First-principles data

* SrIn2Se4 in Fddd, (011) surface, outermost layer 4 Se, subsurface In, In and Sr, from the bulk band edges: r2SCAN+rVV10 electron affinity 4.14 eV
* AgMg2GaS4 in I-42m, (110) surface, outermost layer S, subsurface 2 Mg, from the bulk band edges: r2SCAN electron affinity 3.60 eV
* Ca4TiN4 in P-1, (001) surface, outermost layer Ca, subsurface CaN, from the bulk band edges: r2SCAN electron affinity 0.36 eV
* SrGe2B2O8 in Pnma, (100) surface, ending in O (out of 3 O) over 2 B, 2 O (out of 3 O) and 2 O, from the bulk band edges: r2SCAN electron affinity 2.46 eV
* Ba2Mn(PO4)2 in P2_1/c, (001) surface, outermost layer O, subsurface Ba and PO2, from the bulk band edges: HSE06 electron affinity -0.04 eV
* BaGe(AsO4)2 in C2/m, (100) surface, outermost layer O, subsurface O and As, from the bulk band edges: r2SCAN electron affinity 5.24 eV
* Ba2H3I in P-3m1, (0001) surface, outermost layer half a plane of I, subsurface Ba, from the bulk band edges: r2SCAN electron affinity 2.55 eV
* Sr14Al8Ge3 in R-3, (01-12) surface, outermost layer 2 Sr, subsurface Al, from the bulk band edges: r2SCAN electron affinity 2.62 eV
* scandium(III) telluride in Fddd, (010) surface, outermost layer Sc2Te3, subsurface Sc2Te3, from the bulk band edges: r2SCAN+rVV10 electron affinity 4.68 eV
* SnB4S7 in Pmn2_1, (210) surface, outermost layer S, subsurface BS and S, from the bulk band edges: HSE06 electron affinity 3.13 eV
* Sr2ZrO4 in Pbam, (111) surface, outermost layer 2 O, subsurface SrO, from the bulk band edges: HSE06 electron affinity 0.16 eV
* HgCdSe2 in Cm, (11-3) surface, outermost layer HgCdSe2, subsurface HgCdSe2, from the bulk band edges: r2SCAN+rVV10 electron affinity 5.57 eV
* Na2CaP2S6·8H2O in C2/c, (11-1) surface, outermost layer S, subsurface NaPS, from the bulk band edges: HSE06 electron affinity 2.08 eV
* frohbergite (iron ditelluride), (101) surface, outermost layer Te, subsurface Fe, from the bulk band edges: r2SCAN electron affinity 4.12 eV
* La3Os2O10 in C2/m, (001) surface, outermost layer O, subsurface La, from the bulk band edges: HSE06 electron affinity 3.66 eV
* TlNdP2S7 in P21/c, (110) surface, ending in S over TlS, from the bulk band edges: r2SCAN+rVV10 (remark: 4f levels left out) electron affinity 3.67 eV